Calculated properties

HSE06 on r²SCAN geometries predicts that a Zn atom (bonded to 5 O; to 4 O without the defect; 3.69 Å from the defect) at an O vacancy (charge 0; the missing O was bonded to 1 In, 1 Ga and 2 Zn; nearest metals Zn at 1.7 Å, Zn at 1.7 Å, Ga at 1.7 Å, In at 2.4 Å and In at 3.4 Å) in melt-quenched amorphous InGaZnO₄ (quench rate 270 K/ps) (remark: such values missed their lab check; a learned potential made the glass; includes a lasting rearrangement of the glass) has a nuclear quadrupole coupling constant C_Q of ⁶⁷Zn of -36.2 MHz.
r²SCAN ΔSCF on r²SCAN+rVV10 geometries predicts that a C atom (in C2H8N, which has no bond to the surface; bonded to 3 H and N; one of 2 alike) of reacted HNMe2 (turned into C2H8N (with H from the slab, with no bond to the surface)) on amorphous SiO₂ with a surface OH density of 4.1 nm⁻² (adsorption density 0.69 nm⁻²) (remark: its lab check passed, but had no case like this; one small patch, and a learned potential made the glass; the surface is metastable, as it has a lower form; other products may be lower) has a BE(C 1s) relative to E_vac of the surface prior to adsorption (single-line experimental calibration) of 292.20 eV.